DFT results

Compound, Space group, Case, Method, Result
AlSb (aluminum antimonide), F-43m, Zn substituting for Al, DD-RSH-CAM, "nearest-neighbour Zn–Sb distance, charge state 0 2.64 angstrom; off-center displacement of Zn (charge state 0) 0.01 angstrom; nearest-neighbour Zn–Sb distance, charge state -1 2.65 angstrom; off-center displacement of Zn (charge state -1) 0.01 angstrom"
InSb-I, -, Zn substituting for In, hybrid DFT (HSE06), "nearest-neighbour Zn–Sb distance, charge state -1 2.67 angstrom; off-center displacement of Zn (charge state -1) 0.04 angstrom"